Compound, Space group, Case, Method, Remark, Result
CdGeN2, P3m1, -, GGA-PBEsol, -, N(E) within ~0.2 eV of E_F 0.114 states/eV per atom; arithmetic mean of the Voigt and Reuss shear moduli 48.67 GPa; isotropic Young's modulus in the Voigt–Reuss–Hill (VRH) scheme 129.7 GPa; elastic stiffness coefficient c11 174.1 GPa; elastic stiffness coefficient c12 91.39 GPa; elastic stiffness coefficient c13 87.52 GPa
rocksalt indium phosphide, Fm-3m, "(110) face, thickness t = 9.7 Å", rSCAN, -, N(E) within ~0.2 eV of E_F 0.464 states/eV per atom
orthorhombic ordered W0.6Mo0.4, Fmmm, "(010) face, thickness t = 4.5 Å", vdW-DF2, -, N(E) within ~0.2 eV of E_F 0.906 states/eV per atom
TaNb, Cmmm, "(010) surface, 7.0 Å film", GGA-PBE, -, N(E) within ~0.2 eV of E_F 1.304 states/eV per atom
rock-salt LaP, Fm-3m, "(110) surface, 12.7 Å film", LDA+SOC, doubtful, N(E) within ~0.2 eV of E_F 0.194 states/eV per atom
tetragonal MgMnGe, P4/nmm, "(001) face, thickness t = 6.4 Å", GGA-PBE, -, N(E) within ~0.2 eV of E_F 0.578 states/eV per atom; largest local spin magnetic moment μ_spin 2.257 Bohr magnetons
lithium zinc phosphide, -, "(110) slab, t ≈ 8 Å, outermost Li atoms replaced with Hg", GGA-PBEsol, -, N(E) within ~0.2 eV of E_F 0.365 states/eV per atom
HfVN2, P-6m2, -, r²SCAN, -, N(E) within ~0.2 eV of E_F 0.623 states/eV per atom; average Fermi velocity 3.814 10⁵ m/s
orthorhombic HfIrSi2, Pmn2_1, -, GGA-PBEsol, -, N(E) within ~0.2 eV of E_F 0.396 states/eV per atom
1T-tantalum disulfide, -, "two-dimensional (2D) nanosheet, 1-layer slab", LDA, -, N(E) within ~0.2 eV of E_F 0.492 states/eV per atom
monoclinic CoNiGeSi, P2_1, "(001) face, thickness t = 9.1 Å", GGA-PBEsol, -, N(E) within ~0.2 eV of E_F 0.459 states/eV per atom
rhombohedral V2CSi, R-3m, "(11-20) face, thickness t = 5.7 Å", r²SCAN, -, N(E) within ~0.2 eV of E_F 0.748 states/eV per atom
orthorhombic KHg2, Imma, "(110) face, thickness t = 9.0 Å", GGA-PBE, doubtful, N(E) within ~0.2 eV of E_F 0.413 states/eV per atom
fcc nickel hydride, -, -, GGA-PBEsol, -, N(E) within ~0.2 eV of E_F 0.422 states/eV per atom; average Fermi velocity 4.089 10⁵ m/s
HfZr2N3, Pmmn, "(010) surface, 4.6 Å film", r²SCAN, doubtful, N(E) within ~0.2 eV of E_F 0.508 states/eV per atom
α-cobalt, P6_3/mmc, "(0001) face, thickness t = 11.9 Å", GGA-PBEsol, -, N(E) within ~0.2 eV of E_F 0.856 states/eV per atom; degree of spin polarisation around E_F -63.72 %; largest local spin magnetic moment μ_spin 1.692 Bohr magnetons
C54 TiSi2, Fddd, -, GGA-PBEsol, -, N(E) within ~0.2 eV of E_F 0.358 states/eV per atom
ZrTiSe4, P2/m, "sheet, 1 layer", vdW-DF-cx, doubtful, N(E) within ~0.2 eV of E_F 0.150 states/eV per atom
FeSi-type AuBe, -, "(001) face, thickness t = 4.7 Å", RPBE, -, N(E) within ~0.2 eV of E_F 0.288 states/eV per atom
calcium monosilicide, -, "(100) slab, t ≈ 11 Å, outermost Ca atoms replaced with Sr", GGA-PBEsol, -, N(E) within ~0.2 eV of E_F 0.524 states/eV per atom
monoclinic NbMoAs4, C2/m, "(100) face, thickness t = 8.4 Å", GGA-PBEsol, -, N(E) within ~0.2 eV of E_F 0.694 states/eV per atom
orthorhombic TiTaAl4, Amm2, "(010) face, thickness t = 5.9 Å", optB88-vdW, -, N(E) within ~0.2 eV of E_F 0.632 states/eV per atom
La2Ni2In, P4/mbm, "(100) surface, 7.5 Å film", r²SCAN, -, N(E) within ~0.2 eV of E_F 0.689 states/eV per atom
cubic ruthenium, Fm-3m, -, GGA-PBEsol, -, N(E) within ~0.2 eV of E_F 1.052 states/eV per atom; average Fermi velocity 6.968 10⁵ m/s
orthorhombic TiPdSi2, Pmn2_1, "(100) face, thickness t = 5.9 Å", LDA, -, N(E) within ~0.2 eV of E_F 0.670 states/eV per atom
3C-silver, -, "(111) face, thickness t = 4.8 Å", GGA-PBE, doubtful, N(E) within ~0.2 eV of E_F 0.301 states/eV per atom
ThCd2, -, "(11-20) slab, ~8 Å thick", r²SCAN, -, N(E) within ~0.2 eV of E_F 0.971 states/eV per atom
α-molybdenum diboride, -, "(11-20) face, thickness t = 6.0 Å", r²SCAN+SOC, -, N(E) within ~0.2 eV of E_F 0.515 states/eV per atom
TiNbMo2, Imm2, "(010) surface, 8.8 Å film", LDA, -, N(E) within ~0.2 eV of E_F 1.076 states/eV per atom
hcp copper, P6_3/mmc, -, GGA-PBE, -, N(E) within ~0.2 eV of E_F 0.327 states/eV per atom; average Fermi velocity 9.556 10⁵ m/s
monoclinic CdFeCl4, C2/m, "two-dimensional (2D) nanosheet, 1-layer slab", GGA-PBE, -, N(E) within ~0.2 eV of E_F 0.639 states/eV per atom; degree of spin polarisation around E_F -100 %; largest local spin magnetic moment μ_spin 3.419 Bohr magnetons
orthorhombic TiWGe2Si2, F222, "(110) face, thickness t = 4.1 Å", r²SCAN+D3(BJ)-ATM, -, N(E) within ~0.2 eV of E_F 0.461 states/eV per atom